Within GGA-PBEsol, inverse perovskite LiBaH₃ (remark: without LO-TO splitting) is found to have a highest Γ-point phonon frequency of 916 cm^-1.
A nanosheet of As₅P (in-plane εxx = εyy = +3%) was studied in GGA-PBEsol (remark: without LO-TO splitting), where its highest Γ-point phonon frequency equals 363 cm^-1.
NbMoPtAl₅ (space group Pmm2, orthorhombic) was studied in PET-OMAD-S (machine-learned potential) (remark: without LO-TO splitting), where its highest Γ-point phonon frequency equals 375 cm^-1.
MgHgSeTe (space group Pmm2, orthorhombic) was studied in PET-OMat-S (machine-learned potential) (remark: without LO-TO splitting), where its highest Γ-point phonon frequency equals 258 cm^-1.